At the DFT (PBEsol) level, CmO2 (Fm-3m) (-0.5% biaxial strain in the (111) plane) shows a V/N of 12.7 Å³ per atom.
According to PBEsol+SOC, beta-MnB has a near-Fermi-level density of states (DOS, window half-width ≈ 0.2 eV) of 0.552 states/eV per atom, a max. atomic spin moment m_s of 1.920 μB and a largest single-atom μ_orb (magnitude) of 0.016 μB.
According to rev-vdW-DF2, MgSn2ZnO4 (Imm2) has an enthalpy of formation of -1.62 eV per atom.
According to MACE-MPA-0 (machine-learned potential), ordered Hf0.25Zr0.75CoPtIn (P-43m) has a second-order elastic constant C11 of 150.7 GPa, a second-order elastic constant C12 of 158.1 GPa and a second-order elastic constant C44 of 74.01 GPa.